Calculated properties

HSE06 hybrid DFT predicts that As2 Be3 O8 (space group C2/c) has a theoretical energy gap of 6.4 eV.